Simulation summary

1. In3SbTe2 (Immm), (100) surface, 6.5 Å film: r²SCAN work function φ 4.39 eV
2. Pt₂MgSi₂ (C2/m, no. 12), (100) surface, 9.9 Å thick layer: HSE work function φ 4.29 eV
3. Ca2Pd4InSn, (10-10) film, about 8 Å thick, with Sr for the outermost Ca: HSE work function φ 3.10 eV
4. Y₂TeS (R3m, no. 160), (112̄0) surface, 5.9 Å thick layer: GGA-PBEsol work function φ 3.25 eV
5. Pd₂Pt₃Ba₈ (C2/m, no. 12), (110) surface, 7.6 Å thick layer: r2SCAN+rVV10+SOC (remark: doubtful: the differences between the cells may be largely numerical noise or rounding) work function φ 2.33 eV
6. Cu₅Pt₄Ge (P1̄, no. 2), (001) surface, 11.5 Å thick layer: GGA-PBEsol work function φ 5.06 eV
7. Ga₂S₂Te, nanosheet: rev-vdW-DF2 work function φ 5.40 eV
8. Sr3Mg2Al4 (C2/m), (010) surface, 4.8 Å film: GGA-PBEsol work function φ 2.49 eV
9. SnAg₄Au₄ (I4/mmm, no. 139), (110) surface, 18.9 Å thick layer: HSE12s work function φ 4.34 eV
10. GaAlAsSb (Cm), (010) surface, 13.3 Å film: HSE03 work function φ 4.52 eV
11. Al₂Y₆C (Fm3̄m, no. 225), (111) surface, 11.1 Å thick layer: HSE work function φ 3.65 eV
12. Y5Bi4S (I4/m), (001) surface, 6.1 Å film: MVS work function φ 3.53 eV
13. AuCu3-type Pb₃U (Pm3̄m, no. 221), (111) surface, 10.9 Å thick layer: GGA-PBEsol (remark: not the ground state; doubtful) work function φ 3.79 eV
14. MnNi2Zn (I4/mmm), (100) surface, 5.6 Å film: HSE12s (remark: doubtful) work function φ 4.04 eV
15. Sn₆CuCo (R3̄, no. 148), (101̄0) surface, 3.5 Å thick layer: r²SCAN work function φ 4.46 eV
16. PtScGe (Pnma, no. 62), (001) surface, 11.1 Å thick layer: WC work function φ 3.12 eV